At the PBE with ACBN0's U's level, ZnAl3TiN5 (P3m1) shows an average ACBN0 Hubbard U on the p orbitals of the most electronegative anion of 6.3 eV.